TASK run on an O vacancy with added S near the interface of amorphous HfO2 on amorphous SiO2, 0.3 Å into the amorphous HfO2 from interface 1 (remark: one site in one model; a metastable level in HSE06; the glass itself may hold the carrier; the same calculation in HSE06 missed its lab check) finished: E(+1/0) − E_V, with E_V of amorphous HfO2 = 0.13 eV